The recoil ejection of AlF from the surface of rearranged form of amorphous Al2O3 with F, then modified (O replaced by 2 F: 5.4 per nm²) (kick along the outward normal to the group AlF as a whole with ligands that it shared with its neighbours, which has 1 Al-O, 3 Al-F and 1 F-Al bonds to the surface and whose Al lies 2.14 Å below the highest atom, 1.11 nm² cell at 0 K) was studied in r2SCAN (remark: a learned potential made the glass), where its length of its Al-O bond to the surface (before the kick) equals 1.77 Å, its mean length of its Al-F bonds to the surface (before the kick) equals 1.82 Å, its length of its F-Al bond to the surface (before the kick) equals 1.99 Å, its Al-F bond length within the group (before the kick) equals 1.74 Å, its total Bader charge of the group (before the kick) equals 1.66 e and its Bader charge of the kicked Al (before the kick) equals 2.53 e.